Simulation summary

Within LDA, Cd2TeS in Cm (remark: doubtful: it includes the strain energy of another functional's geometry) is found to have an energy of mixing from CdS and CdTe in the P63mc structure of 19.00 meV/atom.